First-principles data

Calculations on Zr3Ni2Ge4 in C2/m, monoclinic with r2SCAN meta-GGA yield a calculated band-gap energy of 0.00 eV.
Calculations on Fe2RhAu in P4/mmm, tetragonal with HSE06 hybrid DFT yield a calculated band-gap energy of 0.00 eV.
With HSE06 hybrid DFT, we obtain for Ag2SnTe2Se in Cmc21, orthorhombic a calculated band-gap energy of 0.54 eV.
With HSE06 hybrid DFT, we obtain for CsTl2YF6 in R-3, rhombohedral a calculated band-gap energy of 5.64 eV.
Calculations on PtAu2Zn3 in P4/mmm, tetragonal with r2SCAN meta-GGA yield a calculated band-gap energy of 0.00 eV.
With r2SCAN+rVV10, we obtain for K8I3Br4Cl in R-3m, rhombohedral a calculated band-gap energy of 4.55 eV.
With HSE06 hybrid DFT, we obtain for KVCl3 in P63/mmc, hexagonal a calculated band-gap energy of 4.35 eV.
With r2SCAN+rVV10, we obtain for Ca4InSnP2 in Amm2, orthorhombic a calculated band-gap energy of 0.00 eV.
Calculations on LaAgSi in P63mc, hexagonal with r2SCAN meta-GGA yield a calculated band-gap energy of 0.00 eV.
Calculations on BH3Se in Pmc21 with r2SCAN+rVV10 yield a calculated band-gap energy of 4.68 eV.
Calculations on C4H5LiO2 in C2/c, monoclinic with HSE06 hybrid DFT yield a calculated band-gap energy of 5.02 eV.
With HSE06 hybrid DFT, we obtain for SrBiVO5 in P-1, triclinic a calculated band-gap energy of 4.03 eV.
With r2SCAN meta-GGA, we obtain for Zr10IrSb5 in I422 a calculated band-gap energy of 0.00 eV.
With HSE06 hybrid DFT, we obtain for C11H9NO2Se in P-1, triclinic a calculated band-gap energy of 4.85 eV.
Calculations on CaCuGe2O6 in C2/c, monoclinic with r2SCAN meta-GGA yield a calculated band-gap energy of 1.11 eV.
Calculations on Rb2YIO6 in R-3m with HSE06 hybrid DFT yield a calculated band-gap energy of 3.96 eV.